Computed values

Formula & Space group & System & Functional & Remark & Result \\
\hline
ordered Sn$_{2.5}$Ge$_{0.5}$C$_{2}$ & R3m & - & r²SCAN & - & DOS near E$_{F}$ (about ±0.2 eV) 0.115 states/eV per atom \\
lanthanum aluminum germanide(110) slab & I4$_{1}$md & 7.6 Å film & PBE & - & DOS near E$_{F}$ (about ±0.2 eV) 0.478 states/eV per atom \\
ordered W$_{0.5}$Mo$_{0.5}$GeSi(010) slab & Amm2 & 9.3 Å film & revPBE & - & DOS near E$_{F}$ (about ±0.2 eV) 0.502 states/eV per atom \\
Pt$_{3}$W & I4/mmm & - & r²SCAN & - & DOS near E$_{F}$ (about ±0.2 eV) 0.647 states/eV per atom; average v$_{F}$ 4.506 10⁵ m/s \\
bcc indium(001) slab & - & 11.2 Å film & LDA+SOC & doubtful & DOS near E$_{F}$ (about ±0.2 eV) 0.511 states/eV per atom \\
LiCrRu2 & Fm-3m & (110) surface, 8.2 Å film & LDA & doubtful & DOS near E$_{F}$ (about ±0.2 eV) 1.029 states/eV per atom \\
CoCu$_{2}$Ti(110) slab & Pmmm & 6.5 Å film & PBE & doubtful & DOS near E$_{F}$ (about ±0.2 eV) 0.954 states/eV per atom; largest local magnetic moment (spin contribution) 0.863 Bohr magnetons \\
Ni2SiGe & Pmc21 & (010) surface, 11.3 Å film & PBE & - & DOS near E$_{F}$ (about ±0.2 eV) 0.504 states/eV per atom \\
bcc Fe & Im-3m & (111) surface, 10.5 Å film & PBE & - & DOS near E$_{F}$ (about ±0.2 eV) 1.159 states/eV per atom; spin polarization near E$_{F}$ 24.22 %; largest local magnetic moment (spin contribution) 2.677 Bohr magnetons \\
HfPtSi$_{2}$(100) slab & Pmn2$_{1}$ & 6.2 Å film & PBE & - & DOS near E$_{F}$ (about ±0.2 eV) 0.442 states/eV per atom \\
PtSnTe$_{4}$ & C2/m & - & PBEsol & - & DOS near E$_{F}$ (about ±0.2 eV) 0.438 states/eV per atom \\
Ru2P & Fm-3m & (111) surface, 6.3 Å film & vdW-DF & - & DOS near E$_{F}$ (about ±0.2 eV) 1.457 states/eV per atom \\